Relaxed structures from a DFT study of an O vacancy near the interface of amorphous ZrO2 on amorphous Al2O3

They can include metastable forms and reference structures, such as a clean host or a free molecule. Learned potentials proposed many of the starting structures, and made any amorphous part.

A periodic cell (Al52O157Zr40), relaxed in r2SCAN:
249
Lattice="11 0 0 0 11 0 0 0 23.5601" pbc="T T T"
O 0.712 4.47 0.131
Al 3.305 7.093 0.069
Zr 0.036 6.521 0.164
Zr 4.637 2.212 0.419
Zr 1.113 9.421 0.353
O 9.604 3.064 0.493
O 3.753 5.367 0.541
O 7.067 7.188 0.546
O 2.308 0.107 0.561
Zr 8.127 1.753 0.791
O 10.076 8.258 1.027
Zr 8.013 8.877 1.01
Zr 4.47 9.949 1.041
O 1.665 7.52 1.269
O 4.372 7.735 1.425
O 8.588 10.901 1.4
O 0.841 1.912 1.643
O 7.437 4.942 1.6
O 6.305 9.779 1.739
Zr 5.362 5.77 1.886
O 4.337 1.028 1.988
O 4.999 3.635 2.024
Zr 10.992 3.775 2.15
O 10.211 5.834 2.11
O 0.741 9.791 2.368
O 6.948 1.582 2.58
Zr 2.064 0.566 2.747
O 3.318 9.832 2.726
Zr 10.611 8.069 3.041
O 1.612 4.301 3.062
O 8.48 8.91 3.092
Zr 2.963 7.901 3.274
Zr 8.296 5.332 3.396
O 3.928 6.111 3.38
O 6.639 6.684 3.392
Zr 7.442 10.747 3.427
Zr 5.178 2.346 3.594
O 9.488 3.586 3.569
O 1.218 7.088 3.917
O 3.266 1.589 4.088
O 9.069 0.759 4.157
O 6.946 3.935 4.234
O 0.955 0.751 4.445
O 9.368 6.96 4.395
O 6.018 9.567 4.43
Zr 2.674 4.943 4.599
O 4.406 3.849 4.757
Zr 7.433 7.942 4.886
Zr 8.336 2.501 5.027
O 10.853 8.982 4.957
O 6.482 1.457 5.187
O 3.416 8.364 5.223
Zr 10.379 10.867 5.514
O 8.414 9.741 5.613
O 1.767 3.396 5.654
O 7.501 6.002 5.75
Zr 2.318 1.427 5.955
Zr 5.832 4.749 6.022
Zr 10.9 7.158 6.037
O 1.606 5.927 6.125
Zr 4.772 9.531 6.125
O 4.144 0.503 6.287
O 9.962 1.942 6.299
O 10.182 5.184 6.259
O 4.179 5.941 6.382
O 7.636 3.462 6.742
O 6.482 8.38 6.667
O 1.277 10.895 6.759
Zr 0.716 4.168 7.224
O 4.832 3.365 7.325
O 1.097 8.135 7.412
Zr 5.753 1.543 7.509
Zr 2.92 6.98 7.536
Zr 8.499 5.235 7.566
Zr 7.788 9.799 7.57
O 9.896 10.493 7.567
O 9.387 7.293 7.66
O 7.761 0.899 7.805
O 5.794 10.452 7.89
O 1.514 2.357 7.95
O 6.421 5.355 8.027
O 3.739 8.814 7.972
Zr 9.55 1.725 8.334
O 10 3.769 8.361
Zr 0.695 9.914 8.43
O 1.504 5.587 8.527
O 3.986 1.127 8.861
Zr 5.123 4.341 9.165
O 6.185 2.576 9.361
O 4.018 6.189 9.415
O 8.377 9.329 9.454
Zr 4.306 10.189 9.505
O 10.932 0.78 9.578
O 8.581 5.567 9.605
Zr 2.246 1.84 9.796
O 3.177 3.723 9.787
O 2.16 10.523 9.771
Zr 9.432 7.479 9.859
O 0.061 8.735 10.015
O 5.718 8.588 10.117
O 8.974 2.347 10.276
Zr 2.072 5.38 10.422
O 5.862 0.064 10.63
O 2.256 7.425 10.628
O 0.747 3.84 10.712
Zr 9.477 4.24 10.939
Zr 4.384 7.49 11.073
Zr 5.658 1.988 11.248
O 10.52 6.202 11.186
Zr 7.268 9.675 11.159
O 5.401 4.1 11.36
O 8.225 7.774 11.422
O 3.656 9.348 11.421
Zr 10.175 0.997 11.544
O 3.723 1.619 11.469
Zr 1.527 9.117 11.56
O 1.308 1.531 11.78
O 8.226 0.357 11.965
O 3.355 5.774 12.262
O 5.882 6.665 12.311
O 10.912 10.182 12.264
Al 0.926 3.33 12.429
O 10.255 2.811 12.513
O 8.438 4.717 12.556
Al 5.043 5.164 12.736
Al 2.728 1.25 12.932
Al 10.593 6.49 12.957
Al 7.467 7.318 13.004
O 6.477 2.004 13.089
O 0.985 7.638 13.073
O 6.928 9.097 13.09
O 0.816 5.074 13.214
O 2.098 10.396 13.377
O 2.293 3.01 13.537
Al 8.077 1.135 13.645
Al 2.326 6.563 13.634
O 4.193 0.589 13.83
O 9.074 6.968 13.84
O 9.815 0.654 13.908
O 3.505 7.967 13.997
Al 0.325 10.615 14.059
Al 7.968 4.222 14.223
Al 3.565 9.902 14.388
Al 5.608 1.339 14.495
O 4.684 5.463 14.482
O 8.568 2.615 14.587
O 6.98 0.245 14.791
O 6.701 7.325 14.838
Al 6.822 9.441 14.841
Al 1.655 4.049 14.924
O 0.95 1.164 14.974
Al 4.857 7.299 15.02
Al 10.265 2.072 15.051
O 2.174 5.765 15.246
O 5.087 9.347 15.337
O 10.929 3.761 15.416
Al 5.677 4.294 15.372
O 10.887 9.583 15.412
O 5.248 2.538 15.744
Al 8.414 7.174 15.722
O 8.517 5.138 15.828
O 8.278 9.066 15.792
O 3.087 10.707 15.945
Al 2.215 1.252 16.217
O 2.461 3.095 16.195
O 10.132 6.967 16.325
O 9.786 1.149 16.516
Al 10.341 5.114 16.539
Al 9.345 10.332 16.531
O 4.302 7.061 16.693
Al 0.124 8.376 16.689
Al 2.442 6.19 16.998
O 5.893 4.799 17.097
Al 4.335 10.159 17.16
O 1.7 7.836 17.346
Al 5.613 2.206 17.496
Al 7.706 4.807 17.495
O 0.842 5.385 17.474
O 7.478 6.897 17.508
O 7.318 2.805 17.594
O 5.408 0.496 17.713
Al 8.619 1.628 17.724
O 8.059 10.957 17.749
Al 5.698 7.38 17.788
O 10.367 9.592 17.81
O 2.533 1.44 17.928
Al 2.577 3.288 17.985
O 5.57 9.103 17.956
O 9.611 4.392 18.06
O 3.246 5.053 18.147
O 3.008 9.977 18.398
O 4.462 3.023 18.642
Al 4.963 4.852 18.669
Al 6.753 10.25 18.698
Al 2.151 8.575 18.891
O 1.158 3.44 19.109
Al 0.195 4.97 19.156
O 9.212 2.005 19.321
O 7.642 5.08 19.284
O 5.377 6.51 19.272
Al 8.015 6.95 19.388
Al 10.691 10.291 19.405
Al 2.69 0.421 19.45
O 7.578 8.827 19.539
O 9.735 6.887 19.631
O 0.858 0.549 19.719
Al 8.811 3.785 19.746
O 0.714 8.928 19.853
O 1.13 6.173 20.141
O 6.686 0.348 20.235
O 3.077 7.835 20.158
Al 0.965 2.219 20.372
O 2.725 1.926 20.476
O 5.32 4.393 20.467
Al 3.955 3.142 20.598
Al 0.017 7.491 20.594
O 9.442 10.707 20.553
Al 8.25 1.204 20.663
O 10.25 4.208 20.711
O 3.747 10.566 20.751
O 7.8 2.96 20.988
Al 2.703 6.237 20.991
Al 5.761 6.063 21.133
O 7.278 6.981 21.126
O 2.96 4.458 21.349
Al 7.249 8.725 21.272
Al 5.277 0.227 21.433
Al 3.979 8.807 21.377
O 5.06 2.171 21.6
O 5.664 9.33 21.692
Al 6.376 3.424 21.818
O 4.348 6.897 21.923
O 0.424 2.363 22.081
O 0.075 8.021 22.301
Al 9.507 10.584 22.305
O 8.442 0.971 22.459
Al 10.334 3.821 22.521
O 6.431 5.042 22.543
O 1.959 6.308 22.649
O 8.37 9.252 22.552
O 9.409 5.473 22.938
O 3.115 8.878 23.032
Al 2.482 4.504 23.116
O 0.042 10.916 23.06
O 5.093 0.312 23.222
O 2.75 2.731 23.44
Al 1.253 1.493 23.473
O 6.574 2.688 23.497
Al 7.745 5.665 23.525

A periodic cell (Al52O157Zr40, charge +2), relaxed in HSE06:
249
Lattice="11 0 0 0 11 0 0 0 23.5601" pbc="T T T"
O 6.576 2.656 0.023
O 0.728 4.509 0.129
Al 3.267 7.151 0.121
Al 7.87 5.662 0.176
Zr 0.053 6.56 0.161
Zr 1.109 9.489 0.33
Zr 4.624 2.205 0.444
O 9.617 3.09 0.509
O 3.758 5.414 0.542
O 2.296 0.161 0.583
O 7.129 7.193 0.62
Zr 8.168 1.735 0.804
O 10.053 8.3 0.958
Zr 7.989 8.939 0.996
Zr 4.45 9.982 1.091
O 1.671 7.577 1.26
O 8.632 10.904 1.391
O 4.357 7.77 1.466
O 0.843 1.955 1.662
O 7.479 4.906 1.727
O 6.301 9.828 1.726
Zr 5.393 5.735 1.885
O 4.334 1.004 2.008
O 4.991 3.621 2.051
Zr 10.993 3.83 2.149
O 10.233 5.854 2.059
O 0.68 9.874 2.292
O 6.957 1.557 2.503
Zr 2.036 0.584 2.762
O 3.259 9.811 2.764
Zr 10.541 8.21 2.944
O 1.641 4.295 3.022
O 8.466 8.923 3.066
Zr 2.983 7.868 3.255
O 3.931 6.074 3.353
O 6.628 6.653 3.397
Zr 8.301 5.322 3.504
Zr 7.436 10.787 3.46
Zr 5.228 2.259 3.581
O 9.552 3.626 3.643
O 1.155 7.228 3.83
O 9.116 0.729 4.124
O 3.272 1.566 4.099
O 6.993 3.871 4.27
O 9.416 6.973 4.351
O 6.01 9.527 4.403
O 0.984 0.702 4.481
Zr 2.828 4.74 4.513
O 4.51 3.713 4.784
Zr 7.434 7.95 4.84
O 10.838 9.05 4.844
O 6.601 1.325 4.991
Zr 8.387 2.466 5.022
O 3.416 8.238 5.293
Zr 10.359 10.848 5.519
O 1.798 3.327 5.644
O 8.388 9.695 5.64
O 7.586 5.974 5.674
Zr 0.122 7.162 5.695
O 1.721 5.868 5.849
Zr 2.337 1.353 5.971
Zr 5.92 4.642 6.037
Zr 4.835 9.489 6.125
O 4.198 0.438 6.284
O 9.994 1.86 6.293
O 4.268 5.809 6.309
O 10.326 5.455 6.509
O 6.46 8.272 6.593
O 7.91 3.533 6.711
O 1.256 10.867 6.808
Zr 0.884 4.212 7.195
Zr 2.976 7.026 7.176
O 5.097 3.234 7.312
O 1.028 8.066 7.263
Zr 8.502 5.385 7.52
Zr 7.838 9.534 7.643
O 9.867 10.403 7.553
Zr 5.716 1.341 7.675
O 7.734 0.781 7.76
O 1.623 2.349 7.929
O 8.88 7.564 7.916
O 3.752 8.724 7.915
O 5.822 10.233 7.929
O 6.482 5.333 7.963
Zr 9.499 1.577 8.253
O 1.876 5.575 8.315
O 10.196 3.739 8.382
Zr 0.644 9.815 8.412
O 3.976 0.912 8.845
Zr 5.325 4.28 9.231
O 6.191 2.367 9.419
Zr 4.266 9.962 9.55
O 10.773 0.624 9.576
O 3.412 3.62 9.626
O 8.61 5.536 9.575
Zr 2.4 1.842 9.737
O 8.347 9.442 9.698
O 4.354 6.043 9.775
O 2.111 10.402 9.756
Zr 9.301 7.551 9.973
O 0.035 8.63 10.01
O 8.979 2.336 10.109
Zr 9.87 4.164 10.349
Zr 2.46 5.394 10.286
O 5.691 8.46 10.331
O 1.012 3.879 10.525
O 2.373 7.447 10.561
O 5.762 10.965 10.591
O 10.497 6.112 11.076
Zr 5.824 1.852 11.311
O 5.706 3.983 11.253
Zr 7.074 9.607 11.316
O 3.784 1.636 11.446
Zr 10.043 1.053 11.483
Zr 4.383 7.4 11.465
Zr 1.547 9.124 11.485
O 3.623 9.347 11.502
O 1.249 1.565 11.646
O 8.21 7.74 11.697
O 7.806 0.85 11.989
O 10.197 3.059 12.196
Al 0.959 3.339 12.236
O 3.218 5.646 12.185
O 10.868 10.257 12.225
O 5.864 6.489 12.623
Al 2.701 1.315 12.831
Al 10.845 6.378 12.76
Al 5.938 4.542 12.918
O 1.094 7.608 12.995
O 7.667 4.876 13.075
O 0.864 4.97 13.133
Al 7.69 6.705 13.056
O 6.599 9.438 13.181
O 6.178 2.621 13.317
O 2.096 10.492 13.366
O 2.145 2.932 13.502
Al 2.431 6.508 13.52
Al 7.916 1.484 13.67
O 3.79 7.686 13.716
O 9.682 0.822 13.758
O 9.441 6.296 13.768
O 4.113 0.878 13.919
Al 0.23 10.687 13.984
Al 8.897 4.574 14.319
O 5.033 4.995 14.447
Al 3.579 10.232 14.425
Al 5.215 6.844 14.484
O 8.59 2.85 14.565
Al 5.408 1.779 14.667
Al 1.434 4.103 14.715
O 7.003 7.183 14.719
O 6.822 0.655 14.839
Al 6.673 9.843 14.854
O 0.751 1.159 14.998
Al 10.162 2.077 15.059
O 2.147 5.75 15.122
O 10.64 4.022 15.246
O 10.748 9.633 15.325
O 4.99 9.669 15.407
O 8.101 9.234 15.761
O 4.893 2.769 16.037
O 8.476 5.238 15.973
Al 8.234 7.372 16.023
O 2.921 10.792 15.975
O 1.928 3.106 16.1
Al 2.065 1.312 16.193
Al 4.681 4.718 16.164
O 4.624 6.773 16.255
O 10.016 7.144 16.415
O 9.628 1.185 16.492
Al 9.261 10.377 16.526
Al 10.228 5.296 16.633
Al 0.121 8.513 16.644
Al 2.246 6.18 16.84
Al 4.275 10.215 17.123
O 6.012 4.852 17.265
O 1.73 7.873 17.273
Al 7.736 4.53 17.435
O 3.307 4.85 17.4
O 7.259 2.736 17.512
O 0.761 5.443 17.497
Al 5.501 2.241 17.636
O 7.413 7.117 17.605
Al 5.59 7.32 17.687
O 5.332 0.515 17.815
Al 8.508 1.567 17.766
Al 2.287 3.406 17.807
O 10.394 9.734 17.759
O 7.981 10.914 17.785
O 2.64 1.634 17.868
O 5.426 9.065 17.938
O 9.571 4.407 18.108
O 2.922 10.065 18.37
Al 6.628 10.242 18.717
O 4.759 3.212 18.926
Al 2.135 8.628 18.889
Al 5.659 4.829 19.045
O 1.119 3.553 19.131
O 7.513 4.975 19.227
Al 0.091 5.05 19.248
O 5.197 6.504 19.189
O 9.094 2.039 19.327
Al 2.732 0.531 19.409
Al 7.938 7.067 19.386
Al 10.711 10.394 19.388
O 9.671 6.835 19.648
O 7.529 8.89 19.583
O 0.888 0.661 19.653
Al 8.781 3.783 19.819
O 0.647 8.956 19.777
O 1.124 6.247 20.115
O 3.034 7.927 20.202
O 6.646 0.388 20.258
O 2.777 2.023 20.438
Al 1.033 2.299 20.396
O 9.46 10.769 20.539
Al 4.018 3.237 20.63
Al 10.97 7.54 20.577
Al 8.203 1.222 20.703
O 10.219 4.25 20.737
O 3.74 10.641 20.726
O 5.439 4.538 20.81
Al 2.693 6.323 21.018
O 7.803 3.01 21.092
O 7.196 7.002 21.103
O 2.974 4.547 21.322
Al 7.194 8.768 21.297
Al 3.939 8.905 21.409
Al 5.247 0.297 21.459
Al 5.757 6.128 21.561
O 5.065 2.243 21.684
O 5.627 9.379 21.717
Al 6.414 3.474 21.998
O 4.307 7.003 22.014
O 0.455 2.421 22.082
O 0.07 8.049 22.268
Al 9.511 10.595 22.289
O 8.431 0.967 22.471
O 8.351 9.276 22.53
Al 10.348 3.853 22.559
O 1.948 6.351 22.66
O 6.473 5.084 22.85
O 9.436 5.499 22.952
O 0.054 10.955 23.013
Al 2.496 4.55 23.115
O 3.093 8.951 23.065
O 5.021 0.323 23.236
O 2.768 2.78 23.437
Al 1.266 1.557 23.499

A periodic cell (Al52O157Zr40, charge +1, net moment 1 μB), relaxed in HSE06:
249
Lattice="11 0 0 0 11 0 0 0 23.5601" pbc="T T T"
Al 3.286 7.102 0.108
O 0.709 4.473 0.164
Zr 0.025 6.519 0.195
Zr 4.633 2.191 0.434
Zr 1.096 9.428 0.372
O 9.598 3.052 0.518
O 7.085 7.196 0.536
O 2.288 0.108 0.585
O 3.753 5.38 0.567
Zr 8.122 1.747 0.797
O 10.056 8.254 1.038
Zr 7.999 8.879 1
Zr 4.455 9.951 1.078
O 1.645 7.537 1.284
O 8.562 10.903 1.402
O 4.353 7.734 1.469
O 7.407 4.955 1.608
O 0.849 1.925 1.665
O 6.294 9.774 1.733
Zr 5.342 5.757 1.919
O 4.331 1.008 1.999
O 4.983 3.616 2.036
O 10.193 5.814 2.106
Zr 10.991 3.784 2.173
O 0.701 9.824 2.356
O 6.939 1.573 2.591
Zr 2.047 0.564 2.753
O 3.28 9.816 2.75
Zr 10.585 8.126 3.048
O 1.587 4.309 3.112
O 8.46 8.915 3.084
Zr 2.956 7.891 3.307
Zr 8.298 5.342 3.381
O 3.907 6.098 3.398
O 6.636 6.68 3.403
Zr 7.445 10.739 3.417
Zr 5.176 2.326 3.597
O 9.48 3.6 3.574
O 1.184 7.175 3.924
O 3.259 1.579 4.091
O 9.05 0.767 4.151
O 6.963 3.949 4.23
O 9.36 6.972 4.383
O 6.016 9.576 4.429
O 0.954 0.743 4.452
Zr 2.717 4.886 4.616
O 4.441 3.826 4.763
Zr 7.434 7.946 4.878
Zr 8.326 2.508 5.012
O 10.809 9.007 4.96
O 6.465 1.494 5.212
O 3.441 8.316 5.274
Zr 10.357 10.888 5.51
O 8.394 9.764 5.601
O 1.799 3.376 5.692
O 7.506 6.019 5.756
Zr 2.314 1.405 5.945
Zr 5.876 4.729 6.019
Zr 10.926 7.167 6
O 1.63 5.932 6.068
Zr 4.793 9.533 6.127
O 4.134 0.488 6.297
O 9.935 1.922 6.29
O 10.22 5.212 6.263
O 4.198 5.891 6.388
O 7.677 3.494 6.714
O 6.495 8.4 6.655
O 1.251 10.91 6.764
Zr 0.734 4.182 7.218
O 4.874 3.356 7.32
Zr 2.942 7.005 7.44
O 1.106 8.145 7.374
Zr 5.752 1.534 7.506
Zr 8.53 5.251 7.544
Zr 7.792 9.82 7.551
O 9.882 10.493 7.551
O 9.409 7.286 7.662
O 7.758 0.913 7.818
O 5.799 10.452 7.883
O 1.498 2.358 7.973
O 6.451 5.333 8.024
O 3.763 8.806 7.967
Zr 9.554 1.735 8.321
O 10.021 3.767 8.322
Zr 0.673 9.913 8.411
O 1.554 5.605 8.47
O 3.998 1.119 8.865
Zr 5.144 4.341 9.137
O 6.174 2.565 9.365
O 4.047 6.183 9.437
O 8.364 9.319 9.432
Zr 4.307 10.182 9.488
O 10.882 0.749 9.575
O 8.615 5.559 9.583
O 2.152 10.525 9.733
Zr 2.282 1.836 9.767
O 3.192 3.715 9.757
Zr 9.43 7.483 9.834
O 0.066 8.728 10.001
O 5.703 8.609 10.131
O 9.015 2.392 10.267
Zr 2.122 5.387 10.348
O 5.854 0.061 10.644
O 2.26 7.415 10.647
O 0.745 3.93 10.724
Zr 9.484 4.27 10.934
Zr 4.368 7.508 11.063
Zr 7.273 9.674 11.13
Zr 5.668 1.98 11.238
O 10.466 6.228 11.201
O 5.418 4.09 11.324
O 8.2 7.762 11.376
O 3.631 9.362 11.388
Zr 10.188 1.028 11.528
O 3.739 1.642 11.474
Zr 1.525 9.123 11.531
O 1.311 1.575 11.742
O 8.226 0.392 11.944
O 3.323 5.745 12.241
O 10.934 10.217 12.246
O 5.853 6.67 12.283
Al 0.925 3.379 12.418
O 10.252 2.861 12.498
O 8.368 4.728 12.559
Al 4.986 5.168 12.626
Al 2.723 1.268 12.915
Al 10.606 6.533 12.944
Al 7.478 7.293 12.961
O 6.472 2.078 13.111
O 0.983 7.671 13.063
O 6.995 9.082 13.053
O 0.806 5.119 13.246
O 2.112 10.405 13.376
O 2.259 3.01 13.543
Al 8.087 1.153 13.618
Al 2.288 6.537 13.606
O 4.181 0.621 13.843
O 9.086 6.95 13.824
O 9.836 0.681 13.888
O 3.503 7.897 13.944
Al 0.332 10.609 14.048
Al 8.201 4.242 14.233
O 4.861 5.295 14.383
Al 3.589 9.904 14.369
Al 5.618 1.335 14.48
O 8.581 2.606 14.61
O 6.991 0.247 14.746
O 6.742 7.257 14.783
Al 6.855 9.45 14.777
Al 1.663 4.028 14.943
O 0.958 1.136 15.011
Al 4.904 7.34 14.954
Al 10.29 2.039 15.077
O 2.251 5.722 15.23
O 5.126 9.272 15.165
O 10.924 3.755 15.422
O 10.878 9.578 15.405
Al 5.658 4.244 15.49
Al 8.42 7.182 15.69
O 5.306 2.516 15.766
O 8.504 5.129 15.81
O 8.271 9.058 15.773
O 3.147 10.685 15.961
Al 2.238 1.228 16.229
O 2.479 3.066 16.203
O 10.133 6.96 16.309
O 9.773 1.129 16.524
Al 9.339 10.316 16.535
Al 10.363 5.122 16.551
O 4.357 7.011 16.616
Al 0.129 8.373 16.686
Al 2.467 6.182 16.977
O 5.915 4.785 17.136
O 1.714 7.829 17.344
Al 4.273 10.208 17.281
Al 7.732 4.834 17.529
O 0.857 5.39 17.467
O 7.487 6.872 17.495
Al 5.634 2.198 17.55
O 7.329 2.798 17.608
Al 8.614 1.609 17.736
O 8.045 10.942 17.745
O 5.401 0.498 17.778
Al 5.705 7.372 17.758
O 10.373 9.589 17.809
O 2.554 1.417 17.939
O 5.544 9.104 17.897
Al 2.595 3.27 17.998
O 9.605 4.42 18.053
O 3.26 5.044 18.124
O 2.947 9.974 18.45
O 4.466 3.027 18.652
Al 4.958 4.856 18.698
Al 6.735 10.242 18.697
Al 2.113 8.548 18.922
O 1.16 3.442 19.096
Al 0.205 4.973 19.163
O 9.204 2.001 19.327
O 7.644 5.076 19.308
O 5.38 6.519 19.253
Al 7.996 6.945 19.41
Al 10.677 10.294 19.414
Al 2.651 0.429 19.499
O 7.535 8.814 19.524
O 0.829 0.569 19.737
O 9.715 6.883 19.654
Al 8.807 3.775 19.767
O 0.678 8.921 19.869
O 6.675 0.334 20.247
O 1.122 6.18 20.152
O 3.055 7.84 20.189
Al 0.936 2.249 20.389
O 2.701 1.949 20.482
O 5.292 4.408 20.483
Al 3.933 3.155 20.638
Al 10.992 7.484 20.623
O 9.42 10.7 20.553
Al 8.236 1.197 20.671
O 10.264 4.171 20.714
O 3.721 10.576 20.773
O 7.777 2.949 20.982
Al 2.687 6.247 21.033
O 7.257 6.994 21.13
Al 5.748 6.069 21.156
Al 7.228 8.738 21.268
Al 5.259 0.22 21.448
O 2.94 4.468 21.378
Al 3.958 8.812 21.406
O 5.045 2.176 21.619
O 5.643 9.334 21.681
Al 6.371 3.416 21.837
O 4.332 6.899 21.937
O 0.428 2.368 22.11
O 0.062 8.001 22.326
Al 9.498 10.587 22.308
O 8.448 0.982 22.465
O 6.441 5.038 22.539
O 8.346 9.267 22.549
Al 10.335 3.817 22.555
O 1.947 6.31 22.685
O 9.412 5.459 22.949
Al 2.479 4.51 23.149
O 3.113 8.883 23.066
O 0.035 10.901 23.06
O 5.057 0.298 23.234
Al 1.254 1.505 23.5
O 2.762 2.736 23.462
O 6.563 2.67 23.509
Al 7.744 5.663 23.536

A periodic cell (Al52O157Zr40), relaxed in HSE06:
249
Lattice="11 0 0 0 11 0 0 0 23.5601" pbc="T T T"
Al 3.276 7.119 0.088
O 0.709 4.487 0.158
Zr 0.015 6.528 0.198
Zr 1.084 9.445 0.348
Zr 4.656 2.218 0.417
O 9.601 3.077 0.522
O 7.046 7.198 0.543
O 2.287 0.116 0.57
O 3.748 5.4 0.55
Zr 8.129 1.748 0.75
O 10.031 8.257 1.03
Zr 7.971 8.901 1.005
Zr 4.439 9.974 1.065
O 1.657 7.555 1.275
O 8.572 10.893 1.335
O 4.341 7.755 1.449
O 7.409 4.968 1.611
O 0.858 1.936 1.66
O 6.271 9.798 1.737
Zr 5.36 5.78 1.883
O 4.294 1.026 1.978
O 4.989 3.631 2.008
O 10.203 5.811 2.095
Zr 10.988 3.798 2.162
O 0.69 9.853 2.329
O 6.903 1.565 2.43
Zr 2.052 0.576 2.753
O 3.276 9.816 2.757
Zr 10.563 8.176 3.029
O 1.605 4.296 3.089
O 8.434 8.938 3.081
Zr 2.943 7.882 3.257
Zr 8.281 5.338 3.411
O 3.906 6.104 3.374
O 6.616 6.687 3.379
Zr 7.413 10.8 3.427
Zr 5.202 2.307 3.552
O 9.489 3.609 3.574
O 1.171 7.237 3.876
O 9.112 0.753 4.056
O 3.291 1.535 4.11
O 6.951 3.892 4.201
O 9.366 6.985 4.352
O 5.987 9.543 4.42
O 0.972 0.745 4.456
Zr 2.758 4.841 4.586
O 4.455 3.767 4.752
Zr 7.424 7.961 4.843
O 6.59 1.322 4.917
O 10.783 9.017 4.94
Zr 8.363 2.471 4.964
O 3.427 8.297 5.329
Zr 10.358 10.892 5.5
O 7.564 5.969 5.64
O 8.371 9.797 5.587
O 1.818 3.369 5.7
Zr 2.332 1.397 5.96
Zr 5.898 4.699 5.99
O 1.62 5.948 5.954
Zr 10.898 7.158 5.955
Zr 4.831 9.567 6.141
O 10.282 5.192 6.24
O 9.911 1.856 6.274
O 4.202 5.846 6.306
O 4.164 0.516 6.366
O 6.513 8.375 6.633
O 7.772 3.47 6.663
O 1.249 10.909 6.773
Zr 2.933 7.126 7.162
O 5.06 3.336 7.321
Zr 0.829 4.214 7.251
O 1.077 8.165 7.305
Zr 8.584 5.215 7.482
Zr 7.805 9.806 7.549
O 9.87 10.468 7.549
O 9.434 7.234 7.646
O 7.733 0.895 7.849
Zr 5.709 1.502 7.754
O 6.513 5.392 7.898
O 5.807 10.377 7.916
O 1.589 2.363 7.984
O 3.775 8.795 7.952
Zr 9.533 1.751 8.319
O 10.103 3.753 8.282
O 1.786 5.642 8.398
Zr 0.664 9.914 8.422
O 4.094 1.092 9.012
Zr 5.367 4.417 9.215
O 8.35 9.225 9.416
O 6.283 2.58 9.452
O 3.499 3.688 9.54
O 8.533 5.509 9.542
O 10.836 0.733 9.562
Zr 4.296 10.096 9.552
O 2.142 10.521 9.715
Zr 2.32 1.951 9.84
O 4.363 6.138 9.792
Zr 9.426 7.412 9.834
O 0.09 8.629 9.986
O 8.963 2.394 10.247
Zr 2.475 5.363 10.263
O 5.661 8.598 10.288
O 5.881 0.043 10.659
O 1.304 3.765 10.676
O 2.353 7.377 10.746
Zr 9.166 4.283 11.074
Zr 7.298 9.638 11.145
O 10.35 6.044 11.249
Zr 5.621 1.953 11.273
O 5.539 4.048 11.414
Zr 4.368 7.554 11.396
O 8.224 7.706 11.386
Zr 10.196 1.053 11.507
O 3.678 1.75 11.531
O 3.589 9.451 11.461
Zr 1.507 9.1 11.556
O 1.273 1.498 11.796
O 8.273 0.341 11.948
O 10.925 10.188 12.239
O 10.295 3.007 12.315
O 3.375 5.608 12.282
Al 0.993 3.433 12.375
O 5.909 6.614 12.412
O 8.164 4.752 12.667
Al 5.073 5.094 12.748
Al 2.682 1.277 12.959
Al 10.606 6.48 12.962
Al 7.526 7.24 13
O 0.971 7.626 13.044
O 6.49 1.969 13.088
O 7.039 9.043 13.056
O 0.838 5.099 13.248
O 2.095 10.397 13.438
Al 8.099 1.116 13.617
O 2.224 2.985 13.589
Al 2.286 6.45 13.562
O 3.561 7.801 13.733
O 4.19 0.643 13.819
O 9.901 0.759 13.82
O 9.118 6.941 13.855
Al 0.326 10.622 14.05
Al 7.887 4.178 14.346
Al 3.613 9.979 14.368
Al 5.632 1.33 14.509
O 8.606 2.603 14.546
O 4.706 5.375 14.487
O 6.998 0.21 14.767
O 6.747 7.267 14.826
Al 6.838 9.391 14.78
Al 4.875 7.261 14.911
Al 1.635 4.042 14.96
O 0.95 1.131 15.068
Al 10.284 2.065 15.089
O 5.088 9.221 15.058
O 2.176 5.756 15.24
Al 5.638 4.231 15.438
O 10.835 9.591 15.395
O 10.919 3.753 15.452
Al 8.406 7.162 15.726
O 5.221 2.465 15.807
O 8.254 9.048 15.8
O 8.519 5.123 15.874
O 3.2 10.744 15.976
Al 2.246 1.268 16.249
O 2.464 3.099 16.227
O 10.111 6.975 16.354
O 9.715 1.127 16.496
Al 9.298 10.318 16.542
Al 10.328 5.122 16.566
O 4.295 7.057 16.605
Al 0.098 8.393 16.68
Al 2.441 6.209 16.973
O 5.85 4.76 17.146
O 1.681 7.854 17.344
Al 4.231 10.276 17.354
Al 7.662 4.835 17.515
O 0.839 5.4 17.474
O 7.432 6.886 17.5
Al 5.593 2.237 17.568
O 7.305 2.809 17.621
Al 8.584 1.615 17.73
Al 5.655 7.402 17.735
O 10.359 9.617 17.806
O 8.013 10.951 17.753
O 5.375 0.537 17.875
O 5.508 9.141 17.863
O 2.547 1.44 17.963
Al 2.578 3.306 18.01
O 9.624 4.414 18.104
O 3.225 5.086 18.148
O 2.888 10 18.469
O 4.417 3.055 18.689
Al 4.924 4.89 18.699
Al 6.698 10.266 18.701
Al 2.071 8.558 18.923
O 1.16 3.454 19.117
Al 0.194 4.97 19.154
O 5.354 6.554 19.247
O 9.203 1.994 19.313
O 7.624 5.088 19.294
Al 7.946 6.958 19.395
Al 10.656 10.311 19.412
Al 2.617 0.454 19.525
O 7.476 8.828 19.513
O 0.799 0.591 19.749
Al 8.803 3.786 19.741
O 9.657 6.935 19.674
O 0.649 8.938 19.878
O 1.077 6.197 20.155
O 3.027 7.853 20.182
O 6.667 0.336 20.266
Al 0.91 2.269 20.406
O 2.672 1.955 20.524
O 5.274 4.437 20.485
O 9.393 10.687 20.545
Al 3.91 3.168 20.628
Al 10.949 7.503 20.628
Al 8.227 1.204 20.65
O 10.252 4.16 20.726
O 3.71 10.59 20.77
O 7.752 2.956 20.937
Al 2.652 6.26 21.018
O 7.228 7.012 21.127
Al 5.725 6.091 21.158
Al 7.204 8.756 21.258
Al 5.248 0.236 21.445
O 2.919 4.487 21.365
Al 3.939 8.824 21.396
O 5.03 2.195 21.605
O 5.619 9.344 21.688
Al 6.36 3.442 21.803
O 4.309 6.919 21.93
O 0.424 2.381 22.129
O 0.052 8.019 22.331
Al 9.48 10.584 22.303
O 8.46 1.003 22.43
O 6.431 5.056 22.537
O 8.319 9.272 22.544
Al 10.331 3.829 22.558
O 1.931 6.325 22.677
O 9.404 5.479 22.945
O 0.027 10.904 23.034
Al 2.477 4.526 23.141
O 3.096 8.902 23.051
O 5.065 0.318 23.23
Al 1.274 1.528 23.499
O 6.576 2.693 23.46
O 2.774 2.756 23.456
Al 7.736 5.677 23.536
